Simulation summary

| formula | system | functional | remark | core-level Ga 2p3/2 binding-energy shift (relative to the substrate's own line) [eV] |
|---|---|---|---|---|
| hydroxylated β-Ga₂O₃(010) (5.8 terminal OH/nm², 5.8 bridging OH/nm²) | Ga atom (in C2H5Ga; bonded to C, and to 4 O of the surface) of the adsorbed product of the step O-H* + O-GaEt2* → (O)2GaEt* + C2H6 (earlier: GaEt3 binds at O-H and loses Et as C2H6), adsorption density 0.73 nm⁻² | PBEsol ΔSCF on r²SCAN+rVV10 geometries | its lab check passed, but had no case like this; the product may have lower forms | -0.37 |
| bare (101̄0) face of GaN | surface Ga atom (bonded to 3 N, and to O of the adsorbate; 0.1 Å below the adsorbate-free surface's top heavy atom) beside adsorbed atomic O, adsorption density 1.01 nm⁻² | PBEsol ΔSCF on r²SCAN+rVV10 geometries | its lab check passed, but had no case like this | 0.41 |